{"compound": "AlN", "space_group": "P63mc", "system": "cleavage through a sheet of Y on Al sites in the (10-10) plane, wurtzite structure, 1.62 Y per nm² or 1 per 4 primitive cells of the plane, neutral cell, cut between atomic planes 1.79 Å apart, with Al and N outermost on both sides", "method": "r2SCAN+rVV10 on r2SCAN geometries", "remark": "not checked against measurements", "change in rigid work of separation per Y atom relative to the pure crystal [eV]": -1.38, "ideal cleavage strength (rigid separation, estimated at the opening where the r2SCAN stress peaks) [GPa]": 42.4, "peak traction change Δσ_max/σ_max,0 relative to the pure crystal (estimated at the r²SCAN peak opening) [%]": -6.5}
{"compound": "hydrogen-transfer step NH3* + Me-amd* → NH2* + HMe-amd* over Ru(10-11)", "system": "HMe-amd: N,N'-dimethylacetamidine, Me-amd: N,N'-dimethylacetamidinate", "method": "harmonic transition-state theory on RPBE//rev-vdW-DF2", "remark": "the barrier may be too low, as DFT didn't follow the whole path", "200 °C forward rate constant per site at unit coverages, log10(k/s⁻¹)": 1.2, "300 °C forward rate constant per site at unit coverages, log10(k/s⁻¹)": 2.9, "400 °C forward rate constant per site at unit coverages, log10(k/s⁻¹)": 4.1, "log10 kb (s⁻¹ per site, unit coverages) at 300 °C": 5.4}
{"compound": "zirconium–technetium neutral-atom pair in isolation", "system": "lowest-energy state found, μ > 0 for Tc(δ+) polarity", "method": "scalar-relativistic r2SCAN", "dipole moment at a separation of 1.3 Å [D]": -2.29, "dipole moment at a separation of 1.4 Å [D]": -1.99, "dipole moment at a separation of 1.5 Å [D]": -1.63, "dipole moment at a separation of 1.6 Å [D]": -1.34, "dipole moment at a separation of 1.8 Å [D]": -0.97, "dipole moment at a separation of 2 Å [D]": -1.28}
{"compound": "amorphous Al2O3 on an amorphous Si3N4 substrate", "system": "Al atom (bonded to 3 O at 1.74 to 1.80 Å and 1 N at 1.88 Å; 1.4 Å into the amorphous Al2O3 from the interface) in a stack", "method": "DFT-HSE06", "remark": "one small model of the interface", "IAO atomic charge of aluminum in the electronic ground state [e]": 1.28}
{"compound": "hafnium silicate (HfSiO4)", "space_group": "I4_1/amd", "system": "In in an interstitial position, most stable configuration on the diffusion path", "method": "DFT-PBEsol", "remark": "a rival form or path lies close; not checked against measurements", "relaxation volume for q = +3, EF at the VBM [Å³]": 17.4, "Ω_rel for q = +3 with EF at the conduction-band minimum [Å³]": 28.4}
{"compound": "aluminum (Al)", "space_group": "Fm-3m", "system": "B atoms dispersed at random in the lattice interstices, N_defects/N_sites = 12.0/100", "method": "LDA on PBEsol geometries", "density of states at the Fermi level [states/(eV atom)]": 0.39}
{"compound": "indium gallium oxide (amorphous, 1 In per 1 Ga)", "system": "In atom (neighbours O at 2.07, 2.13, 2.14 and 2.26 Å; nearest metal Ga at 2.93 Å; 1.91 Å from the defect) at an O vacancy (charge +1; the missing O was bonded to 2 In and 1 Ga; nearest metals Ga at 1.7 Å, In at 1.9 Å, In at 2.7 Å, Ga at 3.1 Å and Ga at 3.3 Å)", "method": "LAK on r2SCAN geometries", "remark": "a learned potential made the glass; this form is never the stable one in HSE06", "s-orbital spin population in the atom's PAW sphere [electrons]": 0.054, "p spin population ρp inside the atom's PAW sphere [electrons]": 0.057, "l = 2 spin population in the atom's PAW augmentation sphere [electrons]": 0.011}
{"compound": "unsupported 5-cation-layer (111) slab cleaved from ferroelectric o-ZrO2 (Pca21)", "system": "top and bottom surfaces each with 3 adsorbed H2O per 46 Å² cell, polar direction c", "method": "LDA on r2SCAN+rVV10 geometries", "remark": "not checked against measurements; includes the effect of the field from its faces' net charge", "slab energy in excess of the bulk crystal and free H2O at 0 K, divided by the total area of both surfaces [J m-2]": -0.192, "formation energy relative to monoclinic P21/c bulk and gas-phase H2O at 0 K [meV per cation]": -14.8}
{"compound": "Zr(NMe2)4 adsorbed on bare Cu(111)", "system": "coverage 0.67 per nm², intact", "method": "r2SCAN+rVV10", "distortion energy of the surface on adsorption [eV]": 0.36, "E(adsorbate in adsorbed geometry) − E(relaxed free adsorbate) [eV]": 0.87, "interaction energy of the deformed adsorbate and surface [eV]": -3.34, "Ec^nl contribution to E_ads [eV]": -1.14}
{"compound": "the gas-phase dissociative ionization e⁻ + GaMe2(OSiMe3) → GaMe2⁺ + OSiMe3 + 2 e⁻", "method": "PBE0-D3(BJ)//ωB97X-D3(BJ)", "remark": "not checked against measurements", "0 K thermochemical threshold energy [eV]": 10.58}
{"compound": "product complex of the gas-phase silylation Co(tmeda)Cl2 + SiH4 → Co(tmeda)(SiH3)Cl + HCl", "system": "quartet; tmeda: tetramethylethylenediamine", "method": "PBE0-D3(BJ)//ωB97X-D3(BJ)", "remark": "not checked against measurements", "H − H(separated reactants) at 298 K [kJ mol⁻¹]": 104.2}
{"compound": "a free-standing (001) film of 4 cation layers cut from tetragonal (P42/nmc) HfO2", "system": "indexed on a 3.6 × 3.6 × 5.2 Å cell, bare", "method": "r2SCAN on r2SCAN+rVV10 geometries", "remark": "not checked against measurements; it may have no barrier to the lower form; only metastable", "surface energy per unit area (mean of both faces) [J m-2]": 1.47, "ΔE vs. bulk monoclinic (P21/c) [meV per cation]": 730.9, "size of the vacuum-level shift from one face to the other [eV]": 0.00}